Calculated properties

## [MnI(H2O)5]⁺ in aqueous solution, octahedral, spin multiplicity 6
B3LYP-D4/C-PCM with no outer waters results
highest normal-mode frequency (harmonic): 3833 cm-1

## H2O* → OH* + H* on acac-precovered Ru(0001) (2.5 acac/nm²), 1.59 nm² cell, acac: acetylacetonate
harmonic transition-state theory on r2SCAN+rVV10//rev-vdW-DF2 results
remark: the same calculation in rev-vdW-DF2 missed its lab check on clean surfaces' barriers
200 °C forward rate constant, log10(k/s⁻¹): -1.2
300 °C forward rate constant, log10(k/s⁻¹): 1.4
400 °C forward rate constant, log10(k/s⁻¹): 3.2
base-10 logarithm of the per-site reverse rate constant in s⁻¹ at 300 °C and unit coverages: 0.3

## S vacancy with 2 F atoms added near the interface between amorphous Al2O3 and monolayer MoS2, within 1L MoS2, 1.5 Å away from interface no. 1
r2SCAN+rVV10 results
remark: one site in one model; includes a wider rearrangement of the stack; its depth differs with its charge; the same calculation in HSE06 missed its lab check
Et − EV (0/-1, ML MoS2): 1.22 eV

## monoclinic HfO2(010) between TiN(001) electrodes with 7.5 more O per nm², Ti atom (bonded to 3 O at 1.85 to 2.17 Å, 3 N at 2.05 to 2.63 Å and 1 F at 2.47 Å; bonded to the added F; 0.9 Å outside the electrode's outer plane) at interstitial F (0.6 Å outside the electrode's outer plane) in a stack
LAK ΔSCF on r2SCAN geometries results
remark: atoms' shifts narrowly missed their lab check; one small model of the interface; includes a wider rearrangement of the stack; atoms move off their sites
Ti 2p CLS vs. the same atom with the defect absent: -0.18 eV

## Ti5Si3 [#193], Cd_{Ti}, energetically preferred site among the inequivalent ones
DFT (r2SCAN) results
remark: not checked against measurements
Cd impurity formation energy, referenced to bulk Cd and bulk Ti: 2.01 eV

## amorphous Ga-Zn oxide (Ga:Zn = 1:5), O atom (bonded to 1 Ga and 3 Zn; 2.68 Å from the defect) at an O vacancy (charge 0; the missing O was bonded to 2 Ga and 1 Zn; nearest metals Ga at 1.5 Å, Ga at 1.5 Å, Zn at 2.1 Å, Zn at 3.0 Å and Zn at 3.4 Å)
HSE06 on r2SCAN geometries results
remark: such values missed their lab check; a learned potential made the glass
oxygen-17 quadrupolar coupling C_Q: 2.79 MHz

## IrSi [Pnma], In on Ir's site
DFT (r2SCAN) results
QTAIM atomic charge q(In): 0.73 e
magnetic moment on the In atom: 0 μ_B
Ω_rel: 9.5 Å3
shortest In-Si interatomic distance: 2.61 Å
shortest In-Ir interatomic distance: 2.72 Å

## wurtzite AlN with Ga on 16.7% of the cation sites and Gd on 16.7% of the cation sites, stress-free, one quasi-random Al32Ga8Gd8N48 cell, uniform polarization reversal through the layered hexagonal structure
DFT (r2SCAN) results
remark: the same calculation in r2SCAN+rVV10 missed its lab check; real films switch at far lower fields
intrinsic switching field from the maximum slope of the energy path, forward: 34.4 MV/cm
theoretical intrinsic coercivity from the steepest slope of the polarization-reversal path, backward: 34.4 MV/cm

## amorphous In-Zn oxide (In:Zn = 1:1), Zn atom (bonded to 3 O and 1 H; to 4 O without the defect; 1.71 Å from the defect) at an O vacancy holding one H (charge +1; as H on metal; the missing O was bonded to 1 In and 2 Zn; nearest metals Zn at 1.8 Å, Zn at 1.9 Å, In at 2.4 Å, In at 3.4 Å and Zn at 3.5 Å)
HSE06 on r2SCAN geometries results
remark: such values missed their lab check; a learned potential made the glass
nuclear quadrupole coupling constant C_Q of ⁶⁷Zn: -17.1 MHz

## 4H-SiC [P63mc], F on C's site next to Mg on Si's site, 4H polytype, charge 0, spin 1/2, on the hexagonal site of C and the quasi-cubic site of Si, about C1 symmetry, nucleus: Si with 4 C at 1.87 to 1.90 Å, 3.11 Å from the atom with the most spin
hybrid DFT (HSE06) results
remark: this charge is never the stable one
site spin magnetisation (Voronoi-cell integration): 0.008 electrons
l = 0 projected spin population in the atom's PAW sphere: 0.002 electrons
p-projected spin magnetization within the atom's PAW sphere: 0.003 electrons

## amorphous gallium zinc oxide with an atomic Ga:Zn ratio of 1:2, O atom (bonded to 1 Ga and 3 Zn; 3.23 Å from the defect) at an O vacancy (charge +2; the missing O was bonded to 1 Ga and 3 Zn; nearest metals Zn at 2.3 Å, Zn at 2.8 Å, Zn at 3.3 Å, Zn at 3.3 Å and Zn at 3.6 Å)
DFT (r2SCAN) results
remark: not checked against measurements; a learned potential made the glass; includes a lasting rearrangement of the glass; without the cell's charged background, about 0.2 eV higher per unit of positive charge; with the core hole its sign may differ
initial-state oxygen 1s core-electron binding energy minus its mean value in the film without defects: 0.04 eV
initial-state O 1s core-level binding energy shift relative to the same atom in the defect-free structure: 0.14 eV

## amorphous mixed oxide of indium, gallium and zinc in the atomic proportions 1:4:1, mean spectrum of 8 random O atoms, quenched sample no. 1, free of defects, convolved with a 1 eV broadening function, energies calibrated on the observed peak of ZnO
r2SCAN with half a core hole results
remark: not checked against measurements; a learned potential made the glass
oxygen K-edge photoabsorption cross section at peak 1 of 2: 1.11 Mb
O K-edge XANES peak height (absolute cross section, 2nd of 2 peaks): 1.09 Mb

## AlI* → Al* + I* on Al-terminated NiAl(100)
harmonic transition-state theory on rev-vdW-DF2 results
remark: this method missed its lab check on barriers
200 °C forward rate constant, log10(k/s⁻¹): 10.0
300 °C forward rate constant, log10(k/s⁻¹): 10.5
400 °C forward rate constant, log10(k/s⁻¹): 10.7
base-10 logarithm of the per-site reverse rate constant in s⁻¹ at 300 °C and unit coverages: 6.2
log10 of the reaction probability per gas-surface collision at 300 °C: 0.0

## isolated slab with 6 metal-atom layers built from bulk P42/nmc Hf0.5Zr0.5O2 in the (101) orientation, indexed on a 3.6 × 3.6 × 5.2 Å cell, Hf and Zr in alternate planes, with 2 H2O taken up on each face, doped with 2 Y for Hf and 1 O vacancy per 45 Å² cell, dopants in the second cation layer at the face with the higher vacuum level before doping
r2SCAN on r2SCAN+rVV10 geometries results
remark: not checked against measurements; sensitive to the arrangement of H
doping-induced change in the vacuum-level step (face with the higher undoped vacuum level minus face with the lower): 0.43 eV

## single interstitial Mg atom in a-Ti35Al15N50, inserted into the largest voids, then relaxed, average over sites
DFT (r2SCAN) results
remark: this method missed its lab check; a learned potential made the glass; an estimate, as the glass settled further at some sites; single hops understate the barrier to diffusion
transition-state solution energy for the easiest hop, relative to bulk magnesium: 1.60 eV

## ZrC [Fm-3m], Ni migration by the interstitial mechanism
optB86b-vdW on r2SCAN geometries results
remark: not checked against measurements
migration energy for three-dimensional diffusion: 0.99 eV
dissolution energy of Ni at the rate-limiting saddle point (reference: bulk nickel): 5.37 eV